{"formula": "strained Al₃₆Ga₁₂N₄₈:S with ε = +1%", "xc": "VASP (PBEsol, Makov-Payne)", "(+/−) depth [eV]": -0.651, "correlation energy U [eV]": 1.40, "optical ionisation energy [eV]": 0.0844}